Computed values

When the reaction Ru(PhEt)(Et-chd) → C16H21Ru* + H* (by C-H scission; Ru(PhEt)(Et-chd) = (1-ethyl-1,4-cyclohexadiene)(ethylbenzene)ruthenium) on TiN(111) with a full monolayer of O at the next-layer N lattice sites and 1/3 ML H bonded to O (supercell area of 0.93 nm²) is calculated with optB88-vdW//r2SCAN+rVV10 (remark: not checked against measurements), the ΔE, separated reactants → adsorbed products is 0.85 eV.
We ran rev-vdW-DF2//r2SCAN+rVV10 on the reaction Co(CO)2* + H2 → CoH(CO)2* + H* (with that H on an atom that held the fragment) on amorphous SiO₂ surface with an OH density of 4.1 nm⁻² and chemisorbed O-Co(CO)₂* formed when CoCp(CO)2 reacts at O-H* and releases CpH (supercell area of 1.45 nm²) (remark: not checked against measurements; one patch of a glass that a learned potential made; other bonds change too; the precursor's own reaction is doubtful; the slab has a lower form) and found that its ΔE, separated reactants → adsorbed products is 0.21 eV.
When the reaction Ru(C6H6)(chd) → C12H13Ru* + H* (by C-H scission; Ru(C6H6)(chd) = (benzene)(1,3-cyclohexadiene)ruthenium) at a full inhibitor layer of aniline (bound by aniline → C6H6N* + ½ H2; 5.4 per nm²), less one molecule per cell, on bare Cu(111) (1.48 nm² cell) is calculated with r2SCAN+rVV10 (remark: not checked against measurements; a surface atom is drawn up, over an unknown barrier), the ΔE, separated reactants → adsorbed products is 2.61 eV.
We ran r2SCAN+rVV10 on the reaction O-H* + Hf(NMe2)4 → O-Hf(NMe2)3* + HNMe2 (Hf(NMe2)4 = tetrakis(dimethylamido)hafnium) at a full inhibitor layer of 3-hexyne (bound by hexyne + H* → C6H11*; 2.7 per nm²), less one molecule per cell, on model native oxide of W: a-WO₃, 4.1 OH nm⁻² (supercell area of 1.46 nm²) (remark: not checked against measurements; one patch of a glass that a learned potential made; other bonds change too) and found that its ΔE, separated reactants → adsorbed products is -1.51 eV and its reaction energy including product desorption, relative to the separated reactants is -0.57 eV.